{"compound": "interstitial O in amorphous In-Ga-Zn oxide (In:Ga:Zn = 2:3:1)", "system": "at a site where it rests at charge 0 as a peroxide ion, with O bonded to Ga at 2.11 Å, In at 2.20 Å, In at 2.54 Å, and O bonded to Ga at 2.16 Å, In at 2.17 Å, In at 2.48 Å", "method": "DFT-HSE06", "remark": "a learned potential made the glass; not checked against measurements, and a related check on crystals missed; a single hole may be bound too weakly; one site in one model; includes a lasting rearrangement of the glass; a lower form of another sort isn't counted", "effective correlation energy U [eV]": -0.94}
{"compound": "N on O's site in amorphous InGaZnO4", "system": "at an O site originally bonded to Ga at 1.83 Å, Ga at 1.85 Å, Zn at 1.96 Å", "method": "DFT-HSE06", "remark": "a learned potential made the glass; not checked against measurements, and a related check on crystals missed; a single hole may be bound too weakly; one site in one model", "effective correlation energy U [eV]": 0.81}
{"compound": "nitrogen substituting for oxygen in amorphous indium gallium zinc oxide (In:Ga:Zn = 3:1:1)", "system": "O site originally coordinated by three In atoms at 2.09, 2.12 and 2.15 Å", "method": "DD-PBE0", "remark": "a learned potential made the glass; not checked against measurements, and a related check on crystals missed; a single hole may be bound too weakly; one site in one model", "effective correlation energy U [eV]": 0.72}
{"compound": "peroxide defect (q = +2) formed by hole self-trapping in amorphous In-Ga oxide with In:Ga = 1:2", "system": "mean value for sites at the upper edge of the valence band", "method": "HSE06 (relaxed in HSE06)", "remark": "a learned potential made the glass; not checked against measurements, and a related check on crystals missed", "effective correlation energy U [eV]": -0.79}
{"compound": "SiO2 on Si(111)", "system": "Si dangling bond (backed by three Si, a centre of the Pb family) near the interface, 0.8 Å into the Si from interface 2", "method": "DFT-HSE06", "remark": "one site in one model; this method failed its lab check", "effective correlation energy U (charge 0) [eV]": 0.86}
{"compound": "interstitial H near the interface of nitrided SiO2 on 4H-SiC(11-20)", "system": "3.8 Å into the amorphous SiO2 from interface 2, bonded to 1 N at charge +1, bonded to 1 Si at charge -1", "method": "HISS", "remark": "one site in one model; its depth differs with its charge; the same calculation in HSE06 missed its lab check", "effective correlation energy U (charge 0) [eV]": -2.48}
{"compound": "self-trapped holes (a peroxide at charge +2) in amorphous In-Ga-Zn oxide (In:Ga:Zn = 1:2:1)", "system": "mean over sites at the top of the valence band", "method": "HSE06 (relaxed in HSE06)", "remark": "a learned potential made the glass; not checked against measurements, and a related check on crystals missed", "effective correlation energy U [eV]": -0.77}
{"compound": "amorphous indium zinc oxide (In:Zn = 2:1 in atomic ratio) with interstitial oxygen", "system": "site where it relaxes to a peroxide ion in the 0 charge state, with one O coordinated to In at 2.11 and 2.23 Å and the other to Zn at 1.97 Å and In at 2.20 Å", "method": "HISS", "remark": "a learned potential made the glass; not checked against measurements, and a related check on crystals missed; a single hole may be bound too weakly; one site in one model", "effective correlation energy U [eV]": -0.90}
{"compound": "Si dangling bond (two Si and one O back bonds) near the interface of La-doped HfO2/SiO2/Si(001)", "system": "bottom interface Si(001)/SiO2, no. 4, 0.4 Å on the Si side", "method": "DFT-r2SCAN", "remark": "one site in one model; the same calculation in HSE06 failed its lab check", "effective correlation energy U (charge 0) [eV]": 0.90}
{"compound": "nitrogen substituting for oxygen in amorphous indium gallium zinc oxide (In:Ga:Zn = 2:2:1)", "system": "O site originally coordinated by two Ga at 1.82 and 1.86 Å and one Zn at 1.95 Å", "method": "DD-PBE0", "remark": "a learned potential made the glass; not checked against measurements, and a related check on crystals missed; a single hole may be bound too weakly; one site in one model", "effective correlation energy U [eV]": 0.91}
{"compound": "nitrogen substituting for oxygen in amorphous indium gallium zinc oxide (In:Ga:Zn = 2:1:1)", "system": "original O-site coordination: 1 Ga + 2 In at 1.87, 2.10 and 2.25 Å, respectively", "method": "DFT-r2SCAN", "remark": "a learned potential made the glass; not checked against measurements, and a related check on crystals missed; a single hole may be bound too weakly; one site in one model", "effective correlation energy U [eV]": 0.07}
{"compound": "interstitial O in a non-crystalline In-Ga-Zn mixed oxide (In:Ga:Zn = 1:3:2 by moles of metal)", "system": "site of a peroxide dumbbell at defect charge 0, one O lying 1.89 Å from Ga and 2.13 Å from In, its partner 1.93 Å from Ga and 2.55 Å from In", "method": "DFT-r2SCAN", "remark": "a learned potential made the glass; not checked against measurements, and a related check on crystals missed; a single hole may be bound too weakly; one site in one model", "effective correlation energy U [eV]": -0.58}